Computed values

FeMo$_3$O$_6$ (No. 7) was studied in r2SCAN+U, where its total magnetic moment per atom equals 0.20 μB per atom.